First-principles data

Y4Cu2AuZn (R-3m, No. 166)
functional: r2SCAN
elastic constant (C11): 127 GPa
elastic constant (C12): 53.6 GPa
elastic constant (C13): 51.6 GPa
elastic constant (C33): 124 GPa
elastic constant (C44): 34.5 GPa
elastic constant (C14): -3.2 GPa

NiPt (P-1, No. 2)
functional: r2SCAN
elastic constant (C45): 1.5 GPa
elastic constant (C46): 19.4 GPa
elastic constant (C56): -1.3 GPa